DFT results

Y2InCu3O6 (space group C2/m) | DFT (PBEsol) | transverse speed of sound in a polycrystal 2.445 km/s | elastic Debye temperature 335.9 K
hexagonal B8 Hf1 Sc3 (space group P6/mmm) | DFT (PBEsol) | transverse speed of sound in a polycrystal 6.244 km/s | elastic Debye temperature 951.3 K
tetragonal Al1 As1 In2 P2 (space group I-4m2) | DFT-LDA | transverse speed of sound in a polycrystal 2.775 km/s | elastic Debye temperature 320.8 K
monoclinic Bi2 Se3 Te1 Tl2 (space group Cm) | DFT (PBEsol) | transverse speed of sound in a polycrystal 1.621 km/s | elastic Debye temperature 172.9 K
tetragonal Br2 K1 Rb1 (space group P4/mmm) | DFT (PBEsol) | transverse speed of sound in a polycrystal 1.544 km/s | elastic Debye temperature 152.6 K
orthorhombic Fe1 S1 Se1 (space group Pmn2_1) | PET-OMAD-S (machine-learned potential) | transverse speed of sound in a polycrystal 4.168 km/s | elastic Debye temperature 562.6 K
trigonal Ag3 Li1 Mg2 (space group P-3m1) | PET-OMAD-S (machine-learned potential) | transverse speed of sound in a polycrystal 1.753 km/s | elastic Debye temperature 228.7 K
In1 N1, uniaxial [11-20] strain of +1.2% | DFT (PBEsol) | transverse speed of sound in a polycrystal 2.801 km/s | elastic Debye temperature 374.9 K [measured: unstrained In1 N1 (P63mc): Debye temperature = 660 K (calorimetric, fit over narrow temperature range, heat capacity Debye fit)]
PtCuAl2 (space group P2/m) | DFT (PBE) | transverse speed of sound in a polycrystal 2.446 km/s | elastic Debye temperature 336.0 K
cubic Ag4 Br3 Cl1 (space group Pm-3m) | DFT (PBEsol) | transverse speed of sound in a polycrystal 1.225 km/s | elastic Debye temperature 147.1 K
tetragonal Al1 Ga1 P2 (space group P-4m2) | DFT (PBEsol) | transverse speed of sound in a polycrystal 3.889 km/s | elastic Debye temperature 472.2 K
hexagonal ZnS, +0.75% equibiaxial strain in (0001) | DFT (PBEsol) | transverse speed of sound in a polycrystal 2.844 km/s | elastic Debye temperature 352.4 K [measured: unstrained ZnS (phase not stated): Debye temperature = 339 K; unstrained ZnS (sphalerite, F-43m): transverse speed of sound = 2.56 km/s (mean value for mineral)]
tetragonal As1 B2 N1 (space group P-4m2) | DFT (PBE) | transverse speed of sound in a polycrystal 5.953 km/s | elastic Debye temperature 914.4 K
tetragonal N2 Ti1 Zr1 (space group P4/mmm) | PET-OMAD-S (machine-learned potential) | transverse speed of sound in a polycrystal 4.724 km/s | elastic Debye temperature 710.6 K
tetragonal La1 Pb1 Pd2 (space group P4/mmm) | DFT-LDA | transverse speed of sound in a polycrystal 1.350 km/s | elastic Debye temperature 165.5 K
tetragonal Al1 Ga1 In2 N4 (space group P-42m) | DFT (PBEsol) | transverse speed of sound in a polycrystal 3.533 km/s | elastic Debye temperature 499.1 K